A Cl atom (in Cl3Si; bonded to Si, and to Ru of the surface; one of 2 alike) of the adsorbed product of the step SiCl4 → SiCl3* + Cl* on bare (0001)-oriented ruthenium surface (coverage 0.99 × 10¹⁴ cm⁻²) was studied in RPBE ΔSCF on r2SCAN+rVV10 geometries (remark: its lab check passed, but had no case like this; the product may have lower forms), where its Cl 2p3/2 BE (vs. EF, one-point calibration to experiment) equals 199.18 eV.
Within HISS + one-dimensional multiphonon theory with HSE06 coupling, the As_Si-Sb_Si complex in diamond cubic silicon (M_tot = 1 μ_B at q = +1, M_tot = 0 μ_B at q = 0) (remark: it has rearranged away from the named sites; the pair isn't bound at some charges; one vibration describes it poorly; from an extrapolated curve; near or past the s-wave limit, so it only shows fast capture; such values missed their lab check badly, and real capture can be far faster) is found to have a direct non-radiative multiphonon capture cross-section for electrons at 300 K, defect initially in charge state +1 of 3.7e-12 cm².
Within HSE06 (partly with r2SCAN force constants) + T-matrix and Boltzmann transport, interstitial P in bixbyite In2O3 (space group Ia-3) (charge +5, no free-carrier scattering, 1e20 defects/cm³) (remark: the same calculation in r2SCAN missed its lab check on dopants that give free carriers; the defect's scattering is probably a little low; rough, as an atom is too loosely held to be harmonic) is found to have a κL (300 K, massless defect, IFC perturbation only) of 5.34 W/(m·K).
Within DD-RSH-CAM, erbium substituting for germanium in cristobalite-like germanium(IV) selenide (space group I4̄2d, tetragonal) is found to have a closest erbium–selenium distance, charge state +1 of 2.70 Å, an off-center displacement of Er (charge state +1) of 1.90 Å, a closest erbium–selenium distance, charge state -1 of 2.69 Å and an off-center displacement of Er (charge state -1) of 0.02 Å.
Within HSE06 on r2SCAN geometries, an O atom (neighbours Ga at 1.90 Å (which has 3 O), Ga at 1.99 Å (6 O), Ga at 2.01 Å (4 O), Ga at 2.24 Å (5 O); 2.77 Å from the defect) at an O vacancy holding one H (charge 0; as H on metal; the missing O was bonded to 3 Ga; nearest metals Ga at 2.0 Å, Ga at 2.1 Å, Ga at 2.1 Å, Ga at 3.0 Å and Ga at 3.2 Å) in amorphous form of Ga2O3 (remark: not checked against measurements; a learned potential made the glass; this form is never the stable one in HSE06) is found to have an oxygen-17 isotropic hyperfine coupling (HFC) of -59.1 MHz, a ¹⁷O hyperfine tensor eigenvalue closest to zero of -47.0 MHz, a principal ¹⁷O HFCC (middle in magnitude) of -47.2 MHz and a largest-magnitude principal component of the oxygen-17 hyperfine interaction of -83.2 MHz.
hexagonal La2O3(0001) + 5.8 HCl/nm² (adsorbed on the bare surface) (surface area of 1.20 nm² per cell) was studied in HSE06//r2SCAN+rVV10 (remark: a rebuilt layer, which a real surface needn't reach), where its E_HOMO of the slab's top half (vs. vacuum level) equals -7.51 eV and its vacuum-referenced CBM projected on the upper half of the slab equals -2.38 eV.
antiparallel bilayer MgBr2 sliding from AbC AcB to AbC BaC stacking (stacking written from the bottom layer up, anion sites capitalized) was studied in optB86b-vdW (remark: not checked against measurements), where its lattice constant (fixed at the monolayer value) equals 3.826 Å, its change in the electrostatic potential step (top vacuum minus bottom vacuum) equals 4.3 mV, its switchable 2D polarisation (half the magnitude of the change in vertical dipole per unit area) equals 0.019 pC/m, its C11 (2D, monolayer) equals 37.4 N/m and its C12 (2D, monolayer) equals 9.3 N/m.
An O atom (bonded to 2 Ga and 1 Zn; to 2 Ga and 2 Zn without the defect; 2.65 Å from the defect) at an O vacancy with one H 2.1 Å away (charge -1; as H on metal; the missing O was bonded to 2 In, 1 Ga and 1 Zn; the metals nearest to the vacant site are In at 1.3 Å, In at 2.1 Å, Ga at 2.3 Å, Zn at 2.7 Å and Ga at 3.4 Å) in amorphous InGaZnO4 cooled from the melt at 3 K/ps was studied in DFT-r2SCAN (remark: not checked against measurements; a learned potential made the glass; metals trap two of the electrons, and in HSE06 such forms are almost never as stable as charge +1; without the cell's charged background, about 0.2 eV higher per unit of positive charge; with the core hole its sign may differ), where its O 1s binding energy shift in the initial-state approximation, relative to the O mean in the pristine film equals 0.24 eV and its initial-state chemical shift of the O 1s XPS binding energy from the same atom's defect-free value equals 0.21 eV.
Sc in place of one Al atom 2.2 Å below the Al/Ir-terminated IrAl(110) surface was studied in r2SCAN+rVV10 on rescaled rev-vdW-DF2 geometries (remark: the same calculation in rev-vdW-DF2 missed its lab check on pure metals), where its ΔE_sub (Sc from Sc(s), Al to Al(s)) equals 0.04 eV and its energy change on moving the impurity to this site from an equivalent site 4.4 Å below the surface equals -0.01 eV.
The reaction P-O + HCl → P-Cl + H-O of one molecule with one P-O bond in BPSG dielectric containing three boron and two phosphorus atoms per 14 silicon atoms (represented by Si28B6P4O75) (one scissile bond (1.56 Å, chosen for a low TS), attacked P center bound to 4 O, leaving-group O to 1 P and 1 Si at 134° to the scissile bond) was studied in rev-vdW-DF2 on r2SCAN+rVV10 geometries (remark: not checked against measurements; the glass is a bond-switching model), where its relative energy ΔE of the reactant complex (free gas + empty glass = 0) equals 0.18 eV.
oxygen vacancy (V_O) close to the interface between amorphous ZrO2 and amorphous SiO2 (distance to interface 2 = 5.7 Å, in a-ZrO2, Zr coordination number 3) was studied in DFT-r2SCAN (remark: one site in one model; a lower structure may be missing; the same calculation in HSE06 missed its lab check), where its thermodynamic transition level ε(+2/+1) relative to the valence band maximum of amorphous ZrO2 equals 2.76 eV.
S on O's site in HfZrO4 (space group Pc) (on the O site with 2 Hf + 2 Zr neighbours at a mean 2.19 Å, net spin 0 μB at charge +6 and 1 μB at charge +5) was studied in HISS (remark: it has rearranged away from the named sites; one charge is never the lowest (negative U); an unsure charge correction; the carrier moves to other atoms on the way, and a lower barrier may exist; a lower structure may be missing; such barriers missed their lab check, and real ones can be far lower), where its classical activation energy for electron capture at charge +6, from the CC diagram equals 0.88 eV and its non-radiative electron-capture barrier by Marcus theory, starting from charge state +6 equals 0.03 eV.
A C atom (bonded to 3 H and Ga; one of 3 alike) of intact adsorbed GaMe3 on clean Ge(100)-p(2×2) with buckled dimers (coverage 0.78 × 10¹⁴ cm⁻²) was studied in PBEsol ΔSCF on r2SCAN+rVV10 geometries (remark: not checked against measurements; at best metastable, as a reacted form is lower), where its C 1s core-level shift relative to C bonded to 3 H and Ga in gas-phase GaMe3 equals -2.20 eV.
Within r2SCAN+rVV10, one adsorbed Y atom on an Rh(100) substrate (remark: the program warned about an electronic state) is found to have a nearest-neighbor Rh distance at the saddle point of the minimum-barrier hop of 2.48 Å, an elevation above the unadsorbed surface's outermost atom at the activated state of the easiest hop of 2.03 Å, an atoms-in-molecules (AIM) charge at the saddle point of the minimum-barrier hop of 1.48 e and an abs(ms) of the adatom from Hirshfeld partitioning, saddle point of the lowest-barrier hop of 0.00 μ_B.
a single W adatom at a densely packed step edge of Pt(100) was studied in RPBE (remark: the same calculation in r2SCAN+rVV10 missed its lab check on metal adatoms; the adatom is metastable, as it's lower once it enters or rearranges the surface), where its adsorption energy at the base of the step, with respect to an isolated atom (negative means binding) equals -7.312 eV.
an extra antimony atom in organosilicate glass (SiCOH) with one methyl group per three Si (+2 charge state, Fermi level at the middle of the gap, averaged over supercells using the most stable site in each) was studied in DD-PBE0 on r2SCAN geometries (remark: not checked against measurements; the glass is a bond-switching model), where its formation energy with μ_Sb set to the energy of an isolated Sb atom equals 2.15 eV.
Within ωB97M-V//ωB97X-D3(BJ), gaseous Ti(SiMe3)(OMe)2 (name: dimethoxo(trimethylsilyl)titanium) (remark: not checked against measurements) is found to have an ionization energy (adiabatic, cation rearranged) of 5.97 eV.
Within DFT-r2SCAN, an O atom (bonded to 3 In and 1 Zn; 2.56 Å from the defect) at an O vacancy with one H 2.2 Å away (charge -1; as H on metal; the missing O was bonded to 4 In; the metals nearest to the vacant site are In at 1.8 Å, In at 2.0 Å, In at 2.4 Å, In at 2.6 Å and In at 3.7 Å) in amorphous In-Ga-Zn-O (In:Ga:Zn = 3:1:1) (remark: not checked against measurements; a learned potential made the glass; it may ionize in a larger cell; metals trap two of the electrons, and in HSE06 such forms are almost never as stable as charge +1; without the cell's charged background, about 0.2 eV higher per unit of positive charge; with the core hole its sign may differ) is found to have an O 1s binding energy shift in the initial-state approximation, relative to the O mean in the pristine film of 0.14 eV and an initial-state chemical shift of the O 1s XPS binding energy from the same atom's defect-free value of 0.21 eV.
Within ωB97M-V/SMD//B3LYP-D4, the aqueous cleavage of the Si-H bond of Si(SiH3)(SnH3)(OH)-H (a cluster model of SiGeSn) by F⁻ (3 further explicit waters, etchant at 1 mol/L, associative path) (remark: this method missed its lab check; the change with temperature is unreliable) is found to have a largest free energy barrier at 80 °C measured from the reactants or any preceding minimum of 99.7 kJ/mol and a log10 of the Eyring rate constant per bond (s⁻¹) at 80 °C and 1 M etchant of -1.9.
the pre-reaction complex of the gas-phase protonolysis NiCl2 + CH3C(O)OH → Ni(CH3C(O)O)Cl + HCl (on the triplet surface) was studied in ωB97X-D3(BJ), where its interatomic distance R(Ni-Cl) for the bond cleaved during the reaction equals 2.18 Å, its Ni–Cl Mayer BO (bond cleaved in the reaction) equals 0.83, its interatomic distance R(H-O) for the bond cleaved during the reaction equals 1.00 Å, its H–O Mayer BO (bond cleaved in the reaction) equals 0.86, its r(Ni–O) for the bond made in the reaction equals 1.99 Å and its MBO(Ni–O) for the bond formed during the reaction equals 0.40.
Within optB86b-vdW on r2SCAN geometries, Pt diffusion by exchange with a vacancy in hafnium carbide (space group Fm-3m) (C-site species + V_C pair, chemical-potential range cut off by elemental precipitation or spontaneous vacancies, stability against other compounds not imposed) (remark: the same calculation in r2SCAN missed its lab check; diffusion in real samples may be far faster) is found to have an Ea for diffusion, equilibrium cv, Hf-rich of 3.74 eV and an Ea for diffusion, equilibrium cv, C-rich of 5.16 eV.
Sn_Hf in hafnon (hafnium silicate) (charge +1, spin 1/2, about C1 symmetry, nucleus: O with 1 Si at 1.61 Å, 1 Sn at 2.22 Å and 1 Hf at 2.26 Å, 2.52 Å from the atom with the most spin) was studied in r2SCAN on HSE06 geometries, where its ¹⁷O CQ equals 4.43 MHz and its Voronoi spin population of the atom equals 0.051 electrons.
Within r2SCAN+rVV10 + harmonic transition-state theory on rescaled rev-vdW-DF2 geometries and vibrations, outward diffusion of Cl at the Ni/Si-terminated NiSi(111) surface (axes b < a < c, 1.3 Cl atoms/nm², from its most stable site 2.15 to 4.3 Å deep to that on the surface) (remark: not checked against measurements; a whole plane shifted sideways, so it may depend on the slab's size; metastable, as a structure with a displaced host atom lies over 1 eV lower; rough, as the saddle is mainly a motion of other atoms; the saddle leads to a state with a displaced host atom; almost no barrier, so only a formal rate) is found to have a base-10 logarithm of the rate constant in s⁻¹ at 200 °C of 12.4, a base-10 logarithm of the rate constant in s⁻¹ at 300 °C of 12.4 and a base-10 logarithm of the rate constant in s⁻¹ at 400 °C of 12.4.
the reaction ZrCpCl3* + H* → ZrCl3* + CpH* on Si-terminated ZrSi2(021) (axes c < a < b) was studied in RPBE//rev-vdW-DF2 (remark: the saddle is only one stage's, and another may be higher; DFT didn't follow the whole path), where its activation energy relative to the separately adsorbed reactants equals 2.15 eV.